DFT results

According to PBE, ordered Hf0.75Zr0.25O2 in #1 has an E_f of -3.54 eV/atom.
At the MACE-MPA-0 (machine-learned potential) level, VNbSe4 in #65 shows an E_f of -0.61 eV/atom.
According to LDA, AgCu2Sn in #11 has an E_f of 0.03 eV/atom.
At the LDA level, InGa2Sb3 in #119 shows an E_f of -0.09 eV/atom.
At the PBE+D3(BJ) level, Ti2S2Se in #164 shows an E_f of -0.98 eV/atom.
According to PBE, Ti4FeCo5Ga2 in Amm2 has an E_f of -0.38 eV/atom.
In the lab, MgH2 (P42/mnm) shows a formation enthalpy of -75.3 kJ/mol (298.15 K). At the PBE+D3 level, α-MgH2 in P42/mnm (remark: doubtful: it includes the strain energy of another functional's geometry) shows an E_f of -0.24 eV/atom.
When Bi2Se3 (R-3m) is measured, the formation enthalpy is -140.2 kJ/mol. According to LDA, rhombohedral Bi2Se3 in #166 has an E_f of -0.42 eV/atom.
At the PBEsol level, a sheet of SbI3 shows an E_f of -0.55 eV/atom.
According to r2SCAN, W3Au in #225 has an E_f of 0.60 eV/atom.
At the PBE+D3(BJ) level, ordered AlP0.6As0.4 in #44 (remark: doubtful: it includes the strain energy of another functional's geometry) shows an E_f of -0.52 eV/atom.
According to LDA, Sn2Ge3Si3 in Cm has an E_f of 0.12 eV/atom.
According to PBE, Ba4HfO6 in R-3c (remark: doubtful: it includes the strain energy of another functional's geometry) has an E_f of -2.86 eV/atom.
According to PBE, LaAgW2O8 in #12 (remark: doubtful: it includes the strain energy of another functional's geometry) has an E_f of -2.24 eV/atom.
At the PBEsol level, Cr3Si-type Mo3Al shows an E_f of -0.24 eV/atom.
According to PBE, Ba2TiSnO6 in #123 (remark: doubtful: it includes the strain energy of another functional's geometry) has an E_f of -2.67 eV/atom.